Simulation summary

| Compound | Symmetry | Method | Remark | Total magnetic moment per atom [Bohr magnetons per atom] |
|---|---|---|---|---|
| trigonal As2SrZn2 | No. 164 | r2SCAN | - | 0.00 |
| Ca2Si5N8 | Cc | r2SCAN | - | 0.00 |
| KNaSnSi3As6 | P-1 | r2SCAN | - | 0.00 |
| AgGa2Si2As5 | Cc | r2SCAN | - | 0.00 |
| hexagonal KS3U | No. 194 | r2SCAN | - | 0.00 |
| tetragonal La2MoO6 | No. 142 | r2SCANh | - | 0.00 |
| orthorhombic CuLaO2 | No. 62 | r2SCAN | - | 0.00 |
| Pb12Bi2Se15 | I4/m | r2SCAN+rVV10 | - | 0.00 |
| orthorhombic gadolinium(III) oxide | No. 62 | r2SCAN | - | 0.00 |
| trigonal Be2HfSi2Ti | No. 164 | r2SCAN | - | 0.00 |
| baddeleyite-type niobium oxynitride | - | r2SCAN | - | 0.00 |
| orthorhombic CaO4Ta2 | No. 58 | HSE06 | - | 0.00 |
| cubic GaS3Sc4 | No. 221 | r2SCAN | - | 0.00 |
| orthorhombic Be5HgI12 | No. 23 | r2SCAN | - | 0.00 |
| PtSbAs | P213 | r2SCAN | - | 0.00 |
| trigonal Ga2PSe | No. 164 | r2SCAN+rVV10 | - | 0.00 |
| trigonal BrGeSi | No. 164 | rev-vdW-DF2 | - | 0.00 |
| ScHf2VMo2C6 | R-3m | r2SCAN | the magnetic order is undecided | 0.06 |
| trigonal Ir3Si2 | No. 164 | r2SCAN | - | 0.00 |
| hexagonal vanadium mononitride | No. 186 | r2SCAN | - | 0.00 |
| tetragonal Mg4PdRh | No. 123 | r2SCAN | - | 0.00 |
| Sc3HfTc2Al2 | Pn-3m | r2SCAN | - | 0.00 |
| Bi10Mo3O24 | C2 | HSE06 | - | 0.00 |
| MgCd2As2 | I41/acd | r2SCAN+rVV10 | - | 0.00 |